Computed values

Formula; System; Functional; Remark; Quadrupole coupling C_Q of ¹¹⁵In [MHz]
a-InGaZnO4 obtained at a quenching rate of 3 K ps⁻¹; In atom (bonded to 5 O at 2.06 to 2.31 Å) (the higher in coupling of 2 such), quenched structure 5, no defects; r²SCAN with semicore states; "such values missed their lab check, which had only other elements; a learned potential made the glass"; 345